Task: estimate the r²SCAN result for InZr₃N₅ (No. 8).
Answer: theoretical density 6.04 g/cm^3, decomposition energy (negative if stable) 102 meV atom⁻¹ and cohesive energy (E_coh) 6.15 eV/atom

Task: estimate the r2SCAN+rVV10 result for Li₂InGaSe₄ (No. 82).
Answer: net magnetic moment μ 0.00 Bohr magnetons per atom

Q: What does HSE give for CoMnO₃(OH) (No. 7)?
A: The calculated smallest direct band-gap energy E_g,dir is 2.87 eV.

Task: estimate the r2SCAN+rVV10 result for PdHf2O6 (P321).
Answer: net magnetic moment μ 0.00 Bohr magnetons per atom

Task: estimate the HSE result for barium sulfate (No. 215).
Answer: calculated smallest direct band-gap energy E_g,dir 7.33 eV and calculated band gap with SOC 6.94 eV

Task: estimate the r²SCAN result for MgWAg₂ (No. 225).
Answer: net magnetic moment μ 0.00 Bohr magnetons per atom

Q: What does r2SCAN+rVV10 give for ScMgGeP₃ (No. 160)?
A: The theoretical density is 3.10 g/cm^3, the cohesive energy (E_coh) is 4.16 eV/atom and the DOS at the Fermi level is 0.125 per eV per atom.

Task: estimate the r2SCAN+rVV10 result for 2H-molybdenum diselenide (No. 194).
Answer: heat of formation -0.76 eV/atom
When MoSe2 (P63/mmc) is measured, the formation enthalpy is -234.4 kJ/mol (298 K, fluorine combustion calorimetry).

Task: estimate the r²SCAN result for calcite-type strontium carbonate.
Answer: G 22 GPa and Young's modulus E 59 GPa
In the lab, SrCO3 (strontianite (aragonite type), Pnma) shows a shear modulus of 32 GPa (single crystal, 298 K, from single-crystal stiffnesses, Brillouin spectroscopy).

Q: What does r²SCAN give for Zn₃MnVN₄ (No. 1)?
A: The highest magnetic moment on any atom is 3.14 μ_B, the J_s is 0.00 T, the modulus of the electron spin polarization P(E_F) is 0.00 % and the energy change from FM to the most stable non-FM ordering is -19 meV per magnetic atom.

Task: estimate the r2SCAN+U result for Sr₂Cu(PO₄)₂ (No. 12).
Answer: heat of formation -2.78 eV/atom

Q: What does r²SCAN give for Ti₃CdC₂ MAX phase?
A: The theoretical density is 5.81 g/cm^3, the decomposition energy (negative if stable) is -8 meV atom⁻¹, the cohesive energy (E_coh) is 5.84 eV/atom and the DOS at the Fermi level is 0.34 per eV per atom.